Formula & Space group & Functional & Effective mass of electrons [m0] \\
\hline
rhombohedral LiRb2Cs3Sb2 & R-3m & r²SCAN & 0.20 \\
trigonal BeSrPH & P3m1 & TASK & 0.53 \\
LiInGeF6 & P312 & r²SCAN & 0.82 \\
rhombohedral SrRbCsS2O8 & R3m & PBEsol & 0.47 \\